First-principles data

Calculations on V_O in corundum-type gallium oxide (charge +2) with HSE06 (remark: a lower structure may have been missed; this charge state may not be the stable one) yield a vacancy–Ga distance (2 nearest Ga atoms) of 2.23 angstrom and a d(vac–Ga) for the 3rd–4th nearest Ga atoms of 2.25 angstrom.